PBE gives Hf2Mo3SiCN3 (Imm2) (remark: doubtful: it includes the strain energy of another functional's geometry) an E_form of -0.55 eV per atom.
PBE+U predicts that Tl5VO4 (Pmn21) has an E_form of -1.24 eV per atom.
revTPSS predicts that AuIn (P3m1) (remark: doubtful: it includes the strain energy of another functional's geometry) has an E_form of 0.02 eV per atom. Experiment gives AuIn (phase not stated) a formation enthalpy of -10.8 kcal/mol (298.15 K).
PBEsol gives PtCu (Pmmn) an E_form of -0.09 eV per atom.